Calculations on a single Mg adatom on clean NiAl(110) with r2SCAN+rVV10 yield a distance to the nearest Ni atom (at the easiest hop's saddle) of 2.30 Å, a height above the clean surface's outermost atom (at the easiest hop's saddle) of 2.05 Å, a Bader charge (at the easiest hop's saddle) of 1.05 e and a magnitude of its Hirshfeld spin moment (at the easiest hop's saddle) of 0.24 μB.
Calculations on a single Os adatom on Ni(100) with RPBE yield a distance to the nearest Ni atom (at its lowest site) of 2.37 Å, a height above the clean surface's outermost atom (at its lowest site) of 1.58 Å, a Bader charge (at its lowest site) of -0.19 e and a magnitude of its Hirshfeld spin moment (at its lowest site) of 2.05 μB.